Simulation summary

monoclinic hafnium oxide, (C_{O}–C_{O}) defect complex by DFT (r2SCAN) (remark: C_O–C_O(+8) may not be converged; the host may rearrange around C_O–C_O(+8); a level of C_O–C_O may be missing) → metastable transition level ε(+8/+7) measured from the VBM -0.24 eV